First-principles data

LDA predicts that TaW (Cmmm) has a cell volume per atom of 16.2 Å³ per atom.